| Formula | Space group | Functional | Remark | Result |
|---|---|---|---|---|
| SrAg2BiF8 | P-1 | DFT (r2SCAN) | has imaginary modes; may be too low, without LO-TO splitting | highest phonon frequency 411 cm-1 |
| Si7C | P-43m, cubic | DFT (r2SCAN) | - | mean phonon frequency (Si) 350 cm-1; mean phonon frequency (C) 537 cm-1 |